Computed values

(001)-oriented polar orthorhombic ZrO₂ (space group Pca2_1) between short-circuited titanium-terminated TiN(111) electrodes, 8 cation planes thick, rock-salt TiN strained to fit the film, abrupt single-domain model, polarization counted from cubic fluorite, with 1/2 O added and 1/2 H added for each outermost cation at its top interface, at the top electrode / PBEsol with a finer k-mesh on r2SCAN+rVV10 geometries (remark: the same calculation in r2SCAN+rVV10 missed its lab check; a band edge is near the Fermi level in r2SCAN+rVV10, so carriers may spill into the film; electrons in the film probably pin an interface's barrier; includes any change in the interface's bonding) / ΔΦB for electrons (P away from electrode − P toward electrode): 0.09 eV
a shorted capacitor of polar (Pca21) Hf0.5Zr0.5O2 (001) between O-ended RuO2(100) electrodes, 8 cation planes thick, ordered alloy, rutile RuO2 strained to fit the film, abrupt single-domain model, polarization counted from cubic fluorite, with 1 O added for each outermost cation at its top interface, at the top electrode / RPBE on r2SCAN+rVV10 geometries (remark: the same calculation in r2SCAN+rVV10 missed its lab check; carriers spilled into the film in r2SCAN+rVV10, so barriers and fields reflect a pinned band edge, not the interface; sensitive to spin; includes any change in the interface's bonding) / ΔΦB for electrons (P away from electrode − P toward electrode): -1.16 eV
(001)-oriented polar orthorhombic Hf₀.₅Zr₀.₅O₂ (space group Pca2_1) between short-circuited titanium-terminated TiN(111) electrodes, 8 cation planes thick, ordered alloy, rock-salt TiN strained to fit the film, abrupt single-domain model, polarization counted from cubic fluorite, with 1/2 O removed and 1/2 N added for each outermost cation at its top interface, at the top electrode / spin-polarized r2SCAN+rVV10 on geometries relaxed without spin (remark: the same calculation in r2SCAN+rVV10 missed its lab check; includes any change in the interface's bonding) / ΔΦB for electrons (P away from electrode − P toward electrode): 0.56 eV
zero-bias MIM junction of FE ZrO₂(111) (Pca2_1) with Ru(0001) on both sides, 6 cation planes thick, hcp Ru strained to fit the film, abrupt single-domain model, polarization counted from cubic fluorite, with 1 O removed for each outermost cation at its top interface, at the top electrode / TASK on r2SCAN+rVV10 geometries (remark: the same calculation in r2SCAN+rVV10 missed its lab check; includes any change in the interface's bonding) / ΔΦB for electrons (P away from electrode − P toward electrode): 0.30 eV